{"compound": "ordered Mg0.25Zn0.75S", "space_group": "P-43m, No. 215", "system": "same cell size and shape as Zn3CdS4", "method": "DFT (r2SCAN)", "remark": "doubtful: two programs disagree under PBEsol", "minimum optical phonon frequency ω_min at the Γ point (imaginary modes negative) [1/cm]": 93.42}
{"compound": "LaPtNiSi", "space_group": "R3m", "method": "DFT (PBEsol)", "minimum optical phonon frequency ω_min at the Γ point (imaginary modes negative) [1/cm]": 83.49, "basal-plane resistivity due to electron-phonon scattering at 300 K [uOhm cm]": 12.91, "c-axis electron-phonon resistivity at 300 K [uOhm cm]": 38.67, "electron-phonon coupling constant λ": 0.366, "electron mean free path at 300 K [nm]": 8.128}